Formula; Space group; System; Functional; Remark; Result
RbAuF6; R-3m; with the lattice vectors of CsAuF6; r²SCAN; without LO-TO splitting; highest optical phonon frequency at Γ 620 1/cm
HgF; I4/mmm; -; LDA; without LO-TO splitting; highest optical phonon frequency at Γ 351 1/cm
Ge4SSeTe2; R3m; -1% biaxial strain in the (0001) plane; PET-OMat-S (machine-learned potential); without LO-TO splitting; highest optical phonon frequency at Γ 237 1/cm
Y2Sc4In2PN; I4/mmm; -; GGA-PBEsol; -; cell volume per atom 21.4 Å³ per atom
Li2SrO2; P-3m1; -; GGA-PBEsol; -; cell volume per atom 11.8 Å³ per atom
Mg2TiSnO6; R3; -; rigid-ion Morse (force field); -; "arithmetic mean of the Voigt and Reuss shear moduli 73.77 GPa; E_Hill 191.2 GPa; single-crystal elastic constant C11 305.0 GPa; single-crystal elastic constant C12 121.5 GPa; single-crystal elastic constant C13 82.01 GPa; single-crystal elastic constant C33 241.3 GPa"
ordered BaRhSi1.5Ge1.5; C2; -; BEEF-vdW; -; cell volume per atom 20.8 Å³ per atom
YCuS2; P-421m; -; MS1; doubtful; reciprocal of the direction-averaged inverse hole effective mass 1.137 mₑ